Computed values

[RPBE//rev-vdW-DF2] Mo3Si(110) surface reaction SiH4* → SiH3* + H* (Si-terminated slab, 8.9 at./nm² of preadsorbed Si), supercell area of 1.35 nm²: E_a,rev (from separately adsorbed products) = 1.40 eV, TS energy vs. gas-phase reactant = 0.64 eV
[HSE06] Ga1 N1, Mg–Li complex (Mg_Ga–Li_Ga), lowest-energy structure taken separately for each charge (remark: the pair may not be bound; not checked against measurements): ε(-2/-3) − E_VBM at ΔV/V = -1.5% (hydrostatic) = 1.995 eV, ε(-2/-3) − E_VBM at ΔV/V = +1.5% (hydrostatic) = 1.984 eV, ε(-2/-3) − E_VBM at -2% biaxial (001) strain = 1.873 eV, ε(-2/-3) − E_VBM at +2% biaxial (001) strain = 1.929 eV, ε(-2/-3) − E_VBM for the lowest-energy orientation under [100] uniaxial stress at -1% strain = 1.934 eV, ε(-2/-3) − E_VBM for the lowest-energy orientation under [100] uniaxial stress at +1% strain = 1.968 eV
[RPBE//rev-vdW-DF2] O3 on EtCp-precovered Rh(211) (1.7 EtCp/nm²), supercell area of 1.78 nm² (remark: the same calculation in rev-vdW-DF2 missed its lab check on clean surfaces; includes a transfer of charge that depends on the cell, and is probably overstated; an adsorbed state may be short-lived; only a state on top of the layer, and a chemisorbed one may have been missed; it may split as it lands): ΔE_ads (negative for stable adsorption) = -0.49 eV
[harmonic transition-state theory on optB88-vdW//rev-vdW-DF2] bond-breaking step CH3CH(CH3)OH* → CH3CH(CH3)O* + H* on oxygen-precovered ruthenium (0001), 9.8 O nm⁻², supercell area of 1.02 nm² (remark: the same calculation in rev-vdW-DF2 missed its lab check on clean surfaces' barriers; may be too fast, as any rise to the separated fragments isn't counted): log10 k_fwd (s⁻¹) at 200 °C = 0.2, log10 k_fwd (s⁻¹) at 300 °C = 2.4, log10 k_fwd (s⁻¹) at 400 °C = 3.9